Simulation summary

4H-SiC (P6_3mc), Sc-Cl pair (Sc_{Si}–Cl_{C}), 4H polytype, charge -1, spin 1/2, on the hexagonal site of C and the quasi-cubic site of Si, about C1 symmetry, nucleus: Cl with 2 Si at 2.14 to 2.38 Å and 1 Sc at 2.33 Å, part of the defect, 2.38 Å from the atom with the most spin by PBEsol on HSE06 geometries (remark: the isotropic part lacks core polarization; in a test radical the isotropic part was over 25% off the all-electron value) -> isotropic ³⁵Cl hyperfine coupling a 43.5 MHz, axial ³⁵Cl hyperfine coupling b (A∥ = a + 2b) 2.60 MHz
m-ZrO2, La-Cl pair (La_{Zr}–Cl_{O}), charge +1, spin 1/2, on the O site with 3 Zr at a mean 2.09 Å, about C1 symmetry, nucleus: Cl with 2 O at 2.35 to 2.68 Å, 3 Zr at 2.49 to 2.97 Å and 1 La at 2.84 Å, part of the defect, 2.35 Å from the atom with the most spin by r2SCAN on HSE06 geometries (remark: this charge is never the stable one; the isotropic part lacks core polarization; in a test radical the isotropic part was over 25% off the all-electron value) -> isotropic ³⁵Cl hyperfine coupling a 69.9 MHz, axial ³⁵Cl hyperfine coupling b (A∥ = a + 2b) 29.5 MHz